DFT (PBE) predicts that Ca3Ni4Si8 [I4/mmm] has a net magnetic moment μ of 0.00 μB per atom.
r2SCAN+U predicts that FFe2O4Si [C2/m, no. 12] has a net magnetic moment μ of 0.00 μB per atom.
r2SCAN+rVV10 gives Cl5Cs2IrO [Cmcm, no. 63] a net magnetic moment μ of 0.00 μB per atom.
r2SCAN+U predicts that Ni3Pd2Cl10 [C2/m] has a net magnetic moment μ of 0.00 μB per atom.
DFT (PBE) predicts that Co3NbSb3V2 [Imm2, no. 44] has a net magnetic moment μ of 0.33 μB per atom.
r2SCAN+rVV10 predicts that Ir3Pa3Sb4 [I-43d, no. 220] has a net magnetic moment μ of 0.00 μB per atom.
hybrid DFT (HSE06) gives Ag2BaS4Sn [I-42m, no. 121] a net magnetic moment μ of 0.00 μB per atom.
DFT (r2SCAN) predicts that B2Ca3F4O4 [C2, no. 5] has a net magnetic moment μ of 0.00 μB per atom.
DFT (r2SCAN) gives B40Be9 [P1, no. 1] a net magnetic moment μ of 0.00 μB per atom.
DFT (r2SCAN) gives F2IrO2 [P21/c, no. 14] a net magnetic moment μ of 0.00 μB per atom.
r2SCAN+rVV10 gives BiGeTe3 [R-3, no. 148] a net magnetic moment μ of 0.00 μB per atom.
DFT (PBE) predicts that In2LaSn2 [P4/m, no. 83] has a net magnetic moment μ of 0.00 μB per atom.
DFT (PBE) gives TbTiGe [P4/nmm] (remark: 4f moments left out) a net magnetic moment μ of 0.07 μB per atom.
DFT (PBE) predicts that BaGeO6Te [P312, no. 149] has a net magnetic moment μ of 0.00 μB per atom.
r2SCAN+rVV10 predicts that Ni3S2Tl2 [R-3m, no. 166] (remark: the magnetic order is undecided) has a net magnetic moment μ of 0.06 μB per atom.
r2SCAN+rVV10 predicts that Br2Pt4Se3 [C2/c, no. 15] has a net magnetic moment μ of 0.00 μB per atom.
DFT (r2SCAN) gives Na5Ag2Nb4O8 [P-3m1] a net magnetic moment μ of 0.00 μB per atom.
DFT (r2SCAN) predicts that YNiGa3Ge [I4mm] has a net magnetic moment μ of 0.00 μB per atom.
DFT (PBE) gives NaTlO2 [R-3m] a net magnetic moment μ of 0.00 μB per atom.
DFT (r2SCAN) gives B2Ir3Mg [P6222, no. 180] a net magnetic moment μ of 0.00 μB per atom.
DFT (r2SCAN) gives B2 LiPd a net magnetic moment μ of 0.00 μB per atom.
r2SCANh predicts that Na2O3Si [Cmc21, no. 36] has a net magnetic moment μ of 0.00 μB per atom.
DFT (r2SCAN) predicts that BiF6Tl [Fm-3m, no. 225] has a net magnetic moment μ of 0.00 μB per atom.
DFT (PBE) gives ScTaO4 [I41/a] a net magnetic moment μ of 0.00 μB per atom.